DFT results

We ran r2SCAN on tetragonal CrK3O8 [I-42m, tetragonal] and found that its formation enthalpy is -1.27 eV/atom.